monoclinic Ta2NbAsP2 (space group Cc) / GAM / isotropic shear modulus μ (Hill approximation) 120.2 GPa / aggregate Young's modulus Y (VRH) 300.5 GPa / largest normal-mode wavenumber at the simulation cell's Brillouin-zone center 427.7 cm⁻¹ / mixing enthalpy with respect to Fdd2 Nb3AsP2 and Fdd2 Ta3AsP2 -0.297 meV/atom / Poisson's ratio (Hill) 0.249 / aggregate compressional wave velocity VP 5.828 km/s
rhombohedral SrVO2 (space group R-3m) / DFT (PBEsol) (remark: not the ground state; without LO-TO splitting) / highest optical phonon frequency at Γ 437 cm⁻¹
orthorhombic TiCu2 (space group Cmcm) / DFT (PBEsol) / mean atomic volume 12.8 Å^3/atom
orthorhombic ordered Hf0.5Zr0.5Ni2B2 (space group Cmmm) / DFT (r2SCAN) / N(E) within ~0.2 eV of EF 0.515 states/eV per atom